Calculated properties

Compound  Space group  System  Functional  Remark  Result
Ta2O5 (amorphous)  -  reaction Ta-O + H2S → Ta-SH + H-O of one molecule with one Ta-O bond, at one 2.01 Å bond picked for a low transition state, with the attacked Ta bonded to 5 O, and the leaving O to 3 Ta at angles of 100° and 141° to the bond  r²SCAN+rVV10  not checked against measurements; a learned potential made the glass; the search is unsure in glasses with a metal  reactant complex energy with respect to the isolated molecule and the empty glass -0.07 eV
atomic Na on single-layer graphene (isolated adatom)  -  -  rev-vdW-DF2  the same calculation in r2SCAN+rVV10 missed its lab check on metal adatoms  E_ads (vs. isolated atom, negative = bound) -0.685 eV
adsorbate-free TiN(100)  -  etch step *NH2 + *NH → *N + NH3(g) (NH3 forming from NH2 and a neighbouring NH; once the site has reacted with 3 HCl), 1.16 nm² cell  rev-vdW-DF2//r²SCAN+rVV10  not checked against measurements; other bonds change too; the initial surface may have a lower form; the reference surface relaxed to a lower form  ΔE_rxn (to separated products) 0.07 eV
titanium replacing aluminum at a Σ9 (221)/[1-10] symmetrical tilt grain boundary in RuAl with the CsCl structure  -  3.75 solute atoms per nm²  PBEsol + Landauer transport  the same calculation in r2SCAN missed its lab check on pure metals' clean boundaries; the solute hardly binds there; the solute's site lies off the boundary plane; may not be converged  excess specific resistance relative to the clean boundary 0.184 fΩ m²; resistance–area product (RA) 1.00 fΩ m²; mean electron reflectance 58.1 %; Landauer conductance divided by cross-sectional area 0.5787 ×10¹⁵ S/m²
gaseous Mn(EtCp)(OH)  -  name: (ethylcyclopentadienyl)(hydroxo)manganese  B2GP-PLYP-D3(BJ)//ωB97X-D3(BJ)  not checked against measurements; spin-contaminated; an electronic state is unsure  vertical electron affinity EA_v -0.11 eV
O vacancy with added H and F near the interface of SiO2 on Si(001) (model 2)  -  0.8 Å into the Si from interface 1  DFT-r2SCAN  one site in one model; this method missed its lab check  silicon-hydrogen bond length, charge state 0 1.495 Å; harmonic Si-H bond-stretching frequency, q = 0 2154 cm⁻¹; anharmonic Si-H stretch wavenumber, charge state 0 2089 cm⁻¹; harmonic Si-D stretching-mode wavenumber in the 0 charge state 1550 cm⁻¹; ν_anh(Si-D), charge 0 1516 cm⁻¹
CH3CH2I on acac-precovered Ir(111) (3.1 acac/nm²)  -  1.61 nm² cell, acac: acetylacetonate  RPBE//rev-vdW-DF2  the same calculation in rev-vdW-DF2 missed its lab check on clean surfaces; the layer has a lower arrangement that the search missed; the search may have missed a lower arrangement of the layer  energy of adsorption (negative = exothermic) 0.12 eV
Rh(hfac)(CO)2(g) + HCOOH(g) → Rh(HCOO)(CO)2(g) + Hhfac(g)  -  Hhfac: hexafluoroacetylacetone (enol), hfac: hexafluoroacetylacetonate  PW6B95-D3(BJ)//ωB97X-D3(BJ)  the same calculation in ωB97M-V missed its lab check on activation energies; the saddle lies below the separated products; part of the path wasn't followed, so the barrier may be higher  Δ‡H at 298 K (singlet PES, referenced to separated reactants) 21.2 kJ mol⁻¹
supported Ni_5 cluster on 1L PtSe2 (1T polytype)  -  -  r²SCAN+rVV10  this method missed its lab check; reactions weren't searched for, so a lower one may exist  energy of a surface-bond-breaking form relative to the ground-state intact form -5.32 eV
reaction Hf(cyclo[CCHCHCHCH])(Cp)* → Hf(cyclo[CCHCHCHCH])* + (Cp)* on Hf/N-terminated HfN(100)  -  -  harmonic transition-state theory on optB88-vdW//rev-vdW-DF2  the same calculation in rev-vdW-DF2 missed its lab check on barriers; a lower minimum than the products' lies just after the saddle; DFT didn't follow the whole path  lg(k_rev/s⁻¹) at 300 °C, site-normalised, unit coverages 8.1
TaN(100) (cubic, clean, distorted)  -  Ta atom (bonded to 5 N, and to N of the surface) of intact adsorbed Ta(NMe2)5, coverage 0.65 per nm²  RPBE ΔSCF on r²SCAN+rVV10 geometries  its lab check passed, but had no case like this; the thin slab distorts; the surface is metastable, as it has a lower form; partly dissociated, with a bond stretched by over 18%; the slab is probably too thin, so it may be 0.4 eV off; less sure for a transition metal in a compound  binding energy offset of the tantalum 4f7/2 photoemission peak from the substrate's own peak 0.36 eV
gas-phase dissociation ScCl2(NMe2) → ScCl(NMe2) + Cl  -  -  r²SCAN-D4//ωB97X-D3(BJ)  not checked against measurements  D_0 5.42 eV
non-crystalline In–Ga–Zn oxide with [In]:[Ga]:[Zn] = 2:1:3  -  O atom (bonded to 1 In, 1 Ga and 2 Zn; 3.49 Å from the defect) at interstitial H (charge -1; as H on metal; nearest metals Zn at 1.6 Å, Zn at 1.7 Å, Zn at 2.8 Å, Zn at 2.8 Å and Ga at 3.0 Å)  DFT-r2SCAN  not checked against measurements; a learned potential made the glass; usually not the lowest form at this charge; without the cell's charged background, about 0.2 eV higher per unit of positive charge; with the core hole its sign may differ  O 1s binding energy shift without final-state effects, relative to the O average in the defect-free film 0.80 eV; initial-state contribution to the O 1s binding energy shift, referenced to the same atom with no defect present 0.22 eV
α-SiO2 (cristobalite) (101) functionalized with 4.9 NH2 groups per nm²  -  etch step (*O)SiF3 + HF(g) + NH3(g) → *OH + NH3(g) + SiF4(g) (HF breaking the last Si-O back bond, with NH3 as the proton's relay; once the site has reacted with 2 HF), 1.63 nm² cell  HSE06-D3(BJ)//r²SCAN+rVV10 with a ωB97M-V cluster correction  not checked against measurements; a better way to the gas may need less; the surface is metastable, as it has a lower form  energy cost of releasing both volatile products from the surface into the gas phase 1.13 eV
single Nb adatom at a close-packed step on the Cu(100) surface  -  -  RPBE  the same calculation in r2SCAN+rVV10 missed its lab check on barriers; the adatom is metastable, as it's lower once it enters or rearranges the surface; functionals disagree on its spin  activation energy for adatom hopping on the upper terrace 0.543 eV; Ea for hopping along the step foot 0.303 eV; activation energy for hopping down over the step edge, starting at the upper edge 1.094 eV; ES barrier for descent by hopping, E_saddle(step) − E_saddle(terrace) 0.634 eV; interlayer diffusion barrier by the exchange (push-out) mechanism, from the upper step edge 0.290 eV; Ehrlich-Schwoebel (ES) barrier, exchange mechanism, as descent saddle minus terrace saddle -0.170 eV
substitutional carbon (C_O) with additional hydrogen near the a-Al2O3/a-InGaZnO4 heterointerface  -  0.1 Å into the amorphous InGaZnO4 from interface 2  HISS  one site in one model; its depth differs with its charge; not checked against measurements  Eb(H) at constant q = 0 (vs. free H atom, Eb > 0 means bound) 2.77 eV; Eb(H) at constant q = -1 (vs. free H atom, Eb > 0 means bound) 4.05 eV; energy required to remove the H atom to a free atom, with the Fermi level at the CBM of amorphous InGaZnO4 3.30 eV
*CH3C(O)CHC(CH2)O → *CH3CCHC(CH2)O + *O on NiAl(100) (Al-terminated)  -  -  optB88-vdW//rev-vdW-DF2  the same calculation in rev-vdW-DF2 missed its lab check  intrinsic activation energy of the surface step, from the adsorbed reactant 0.43 eV
ZrC  Fm-3m  in tension along [111], other stresses relaxed  DFT-PBEsol  past the first instability in r2SCAN  true stress in tension at 17.5% strain 57.4 GPa; true stress in tension at 20% strain 62.7 GPa; true stress in tension at 22.5% strain 67.2 GPa; true stress in tension at 25% strain 71.0 GPa; true stress in tension at 27.5% strain 74.0 GPa; true stress in tension at 30% strain 76.2 GPa
V-doped ZnO (P63mc, 1.39% of Zn sites substituted, 5.9×10²⁰ cm⁻³)  -  periodic array of neutral dopants, at the undoped r2SCAN lattice, no spin-orbit coupling  TASK on r²SCAN geometries  not checked against measurements; one dopant per cell can't show mixed charge states  free-electron count per dopant 1
the aqueous cleavage of the Mo-O bond of MoO2(OH)-OMoO2OH (a cluster model of MoO3) by acid hydrolysis with H3O⁺  -  6 further explicit waters, etchant at 1 mol/L, hydrolysis  PBE0-D3(BJ)/SMD//B3LYP-D4  this method missed its lab check; the change with temperature is unreliable; the metal has fewer neighbors than in many solids, so may react far more easily than its film; the metal may hold too few waters; ωB97M-V's barriers on metals are below measured ones; forms with a further bridge, which can be much lower, were left out  base-10 logarithm of the per-bond Eyring rate in s⁻¹ at 80 °C and an etchant concentration of 1 mol L⁻¹ 3.4; base-10 logarithm of the per-bond Eyring rate in s⁻¹ at 160 °C and an etchant concentration of 1 mol L⁻¹ 3.2
uncoated AlN(10-10) substrate  -  ordered monolayer of the phosphonic acid C7H9O3P (R-PO(OH)2 → RPO3H* + H*, R = benzyl, H* on a surface anion), 2.59 molecules per nm², 2 per cell  r²SCAN+rVV10 on rev-vdW-DF2 geometries  this kind of calculation missed its lab check; such changes were mostly too negative; protons moved, so the layer isn't quite the equation's product  ΔΦ (vacuum level shift, no band bending) 0.54 eV
MoN  Pnma, no. 62  iron substitutional on molybdenum, rich limits set by the pure elements or spontaneous vacancies, ignoring other compounds  optB86b-vdW on r²SCAN geometries  not checked against measurements; the perfect host can distort, which makes this less sure  solution energy of Fe under Mo-rich conditions, relative to bulk Fe 1.17 eV; solution energy of Fe under N-rich conditions, relative to bulk Fe 0.09 eV
otherwise clean Si(001)-2×1, strained by +3.0% in its plane  -  reaction SiH2* → SiH* + H* (decomposition of an adsorbed fragment; the group's H moves to a surface Si atom that is bonded to its site) bridging neighbouring atoms of two dimers in one row (Si and Si), 2.51 nm² cell  RPBE//r²SCAN+rVV10  r2SCAN+rVV10 missed its lab check on barriers; a bare dimer is flat rather than buckled in some state; a state with two lone dangling bonds may have a lower, spin-polarized form; on this stretched face a flat dimer may be lower; the reference surface isn't in its lowest form  forward activation energy, maximum minimum-to-transition-state rise 0.80 eV
InAs  F-43m, no. 216  in biaxial tension in (110), equal strains in the plane, free along its normal  DFT-r2SCAN  -  biaxial modulus in the linear elastic regime 113 GPa
gas-phase ligand exchange PtH(CH3)2Cp + BH3 → PtH2(CH3)Cp + BH2CH3  -  -  transition-state theory with Eckart tunneling on r²SCAN-D4//ωB97X-D3(BJ)  not checked against measurements; a lower saddle may exist  log₁₀[k∞(100 °C)/(cm³ molec⁻¹ s⁻¹)] -21.0; log₁₀[k∞(200 °C)/(cm³ molec⁻¹ s⁻¹)] -19.4; log₁₀[k∞(300 °C)/(cm³ molec⁻¹ s⁻¹)] -18.4; log₁₀[k∞(400 °C)/(cm³ molec⁻¹ s⁻¹)] -17.7
protolysis reaction GaF3(g) + HN(CH3)2(g) → Ga(N(CH3)2)F2(g) + HF(g)  -  -  collision-limit rate theory on r²SCAN-D4//ωB97X-D3(BJ)  the same calculation in ωB97M-V missed its lab check on rates; no saddle was found, and the real rate may be far lower; the pair may be trapped as a complex  upper limit to log₁₀ k at 100 °C (high-pressure limit, k in cm³ molecule⁻¹ s⁻¹) -13.5; upper limit to log₁₀ k at 200 °C (high-pressure limit, k in cm³ molecule⁻¹ s⁻¹) -12.7; upper limit to log₁₀ k at 300 °C (high-pressure limit, k in cm³ molecule⁻¹ s⁻¹) -12.2; upper limit to log₁₀ k at 400 °C (high-pressure limit, k in cm³ molecule⁻¹ s⁻¹) -11.9
cleavage of NH2* into NH* and H* on Mo(321) with 14.4 NH per nm² preadsorbed  -  1.11 nm² cell  optB88-vdW//rev-vdW-DF2  not checked against measurements; the search may have missed a lower arrangement of the layer  reaction energy with each species adsorbed separately 0.13 eV
non-crystalline In–Ga–Zn oxide with [In]:[Ga]:[Zn] = 1:1:2  -  Ga atom (bonded to 4 O; 2.54 Å from the defect) at interstitial H (charge -1; as H on metal; nearest metals Zn at 1.6 Å, Zn at 1.9 Å, Ga at 2.5 Å, Zn at 2.6 Å and Ga at 3.0 Å)  DFT-r2SCAN  not checked against measurements; a learned potential made the glass; usually not the lowest form at this charge; without the cell's charged background, about 0.2 eV higher per unit of positive charge; with the core hole its sign may differ  Ga 1s binding energy shift without final-state effects, relative to the Ga average in the defect-free film -0.09 eV; initial-state contribution to the Ga 1s binding energy shift, referenced to the same atom with no defect present 0.02 eV
Al3Ru2  I4/mmm, no. 139  germanium diffusing by the vacancy mechanism, on Al's site, paired with a vacancy of Al, rich limits set by the pure elements or spontaneous vacancies, ignoring other compounds  PBEsol on r²SCAN geometries  the same calculation in r2SCAN missed its lab check; an upper bound; diffusion in real samples may be far faster  activation energy of diffusion with equilibrium vacancies, Ru-rich 2.80 eV; activation energy of diffusion with equilibrium vacancies, Al-rich 3.92 eV
missing Si atom near the SiO2/4H-SiC(1-100) interface  -  1.1 Å into the 4H-SiC from interface 2, at a site bonded to 3 C + 1 O  TASK  one site in one model; includes a wider rearrangement of the stack; its rebonding leaves an atom further out short of a bond; not converged with the cell's size; a broken-symmetry spin state; the same calculation in HSE06 missed its lab check  U_eff = E(q+1) + E(q−1) − 2E(q) at q = -2 0.59 eV; U_eff = E(q+1) + E(q−1) − 2E(q) at q = -3 1.09 eV
interstitial O in amorphous Ga-Zn oxide (Ga:Zn = 5:1)  -  at a site where it rests at charge 0 as a peroxide ion, with O bonded to Ga at 1.92 Å, Ga at 2.02 Å, and O bonded to Zn at 1.99 Å, Ga at 2.05 Å  HSE06 (relaxed in HSE06)  a learned potential made the glass; not checked against measurements, and a related check on crystals missed; one site in one model  trap depth Ec − Et (0/-1) 1.84 eV; trap depth Ec − Et (-1/-2) 2.01 eV; trap level Et − Ev (0/-2) 1.49 eV; trap level Et − Ev (0/-1) 1.57 eV; trap level Et − Ev (-1/-2) 1.40 eV
h-BN  -  silicon substitutional on boron, at the measured lattice, charge 0, spin 1/2, about C3v symmetry, nucleus: Si with 3 N at 1.69 Å, part of the defect and with the most spin  DFT-HSE06  the isotropic part lacks core polarization  isotropic hyperfine constant a(²⁹Si) -806 MHz; anisotropic HF interaction constant b for ²⁹Si (defined by A∥ = a + 2b) -61.9 MHz